Computed values

PBEsol on HSE06 geometries run on cubic C (Fd-3m, #227), sulfur-vacancy pair (SC–VC), charge -1, spin 1/2, about D3d symmetry, nucleus: C with 4 C at 1.54 to 1.56 Å, 3.13 Å from the atom with the most spin, mean of 6 alike finished: isotropic HFCC for ¹³C = 7.12 MHz, ¹³C anisotropic hyperfine parameter b (A∥ = a + 2b) = 1.95 MHz, Voronoi spin population of the atom = 0.017 electrons
r²SCAN on HSE06 geometries run on 4H-SiC, sulfur-vacancy pair (SC–VSi), 4H polytype, charge 0, spin 1, on the hexagonal site of C and the hexagonal site of Si, about Cs symmetry, nucleus: C with 3 Si at 1.83 Å, with the most spin, mean of 2 alike (remark: in a test radical the isotropic part was over 25% off the all-electron value) finished: isotropic HFCC for ¹³C = 72.8 MHz, ¹³C anisotropic hyperfine parameter b (A∥ = a + 2b) = 25.4 MHz